N vacancy plus F close to the interface between Si3N4 and a polar face of GaN, 3.4 Å into the amorphous Si3N4 from interface 1, the Ga face, (0001), of GaN against Si3N4 | r2SCAN meta-GGA (remark: one site in one model; shallow levels aren't counted) | stable charge with the Fermi level at the VBM of GaN 2 e | stable charge with the Fermi level at the CBM of GaN 0.00 e